When Pmc21 ScAlN2(110) [wurtzite (10-10)] on Ia-3 AgSbF6(110) is calculated with r2SCAN+rVV10 with HSE06 band edges, the VBM of ScAlN2 relative to AgSbF6 is 1.39 eV and the CBM of ScAlN2 relative to AgSbF6 is 2.27 eV. When the Pnma BeAl2O4(100)/P21/c Pb2O3(10-1) interface is calculated with r2SCAN+rVV10 with HSE06 band edges, the VBM of BeAl2O4 relative to Pb2O3 is -0.31 eV and the CBM of BeAl2O4 relative to Pb2O3 is 6.11 eV. We ran r2SCAN+rVV10 on a Pd(111) coating on BaWO4(101) (scheelite structure) (remark: this method failed a lab check: a work of adhesion's change between two substrates) and found that its W_sep is 0.66 J/m2, its work of adhesion (capped at twice the metal surface energy) is 0.66 J/m2 and its Young's contact angle is 131 deg. When ML ZrSe3 on a Zn(0001) electrode is calculated with r2SCAN+rVV10 (remark: the sheet didn't stay whole), the unrelaxed interfacial cleavage energy is 0.992 J/m2, the sheet-to-surface distance is 2.879 Å, the contact work function is 4.305 eV and the shift of the vacuum level caused by the 2D overlayer is 0.872 eV. We ran HSE06 with spin–orbit coupling on the AlAsP (P content 12.5%)–AlAsP (P content 62.5%) heterointerface on GaAs(110) and found that its CBM of AlAs0.375P0.625 relative to AlAs0.875P0.125 is -0.152 eV, its VBM of AlAs0.875P0.125 relative to AlAs0.375P0.625 is 0.151 eV, its theoretical energy gap of AlAs0.875P0.125 is 1.987 eV and its theoretical energy gap of AlAs0.375P0.625 is 1.986 eV. When the In-for-Ge or In-for-Si substitution at the heterointerface of SiO2 on (001)-oriented Si0.75Ge0.25 (1.66×10¹⁴ atoms/cm²) is calculated with HSE06 (remark: includes band bending; an idealized interface; this method failed its lab check), the electron potential energy step due to the dopant, SiO2 side minus Si0.75Ge0.25 side is 0.22 eV. We ran r2SCAN+rVV10 with HSE06 band edges on the P63/m Si3N4(10-10)/Fm-3m GeTe(100) interface and found that its VBM of Si3N4 relative to GeTe is -1.82 eV and its CBM of Si3N4 relative to GeTe is 3.69 eV. When the P-3m1 PtS2(0001)/Fd-3m C(110) interface is calculated with r2SCAN+rVV10, the shortest interfacial contact distance is 1.90 Å.